Calculations on a surface Hf atom (bonded to 6 O, and to N of the adsorbate; 1.1 Å below the adsorbate-free surface's top heavy atom) beside intact adsorbed HNMe2 on hydroxylated monoclinic HfO2(001) surface (7.6 bridging OH/nm²) (at a coverage of 0.95/nm²) with r2SCAN ΔSCF on r2SCAN+rVV10 geometries (remark: its lab check passed, but had no case like this; its calibration, in a metal, may not carry over; less sure for a transition metal in a compound) yield a core-level Hf 4f7/2 binding energy (from the vacuum level of the adsorbate-free surface, calibrated to one measured line) of 21.37 eV.